Ba2SrSnSe4 (P2/m) / r²SCAN+rVV10 / conduction-band effective mass 0.47 m_0
Fe2Fr2K4O5 (C2/m) / r²SCAN+U / conduction-band effective mass 0.50 m_0
Al4As2O9 (Pbam) / DFT-r2SCAN / conduction-band effective mass 0.81 m_0
CaAg2MgF6 (P21/c) / DFT-r2SCAN / conduction-band effective mass 0.53 m_0
Ba2Cl2MgO2 (I4/mmm) / DFT-r2SCAN / conduction-band effective mass 0.51 m_0
kesterite-type Ag2GeS4Zn / DFT-r2SCAN / conduction-band effective mass 0.20 m_0
C14H11N3S (C2) / r²SCAN+rVV10 / conduction-band effective mass 5.20 m_0
Cs2Ca2InCl7 (I4/mmm) / r²SCAN+rVV10 / conduction-band effective mass 1.20 m_0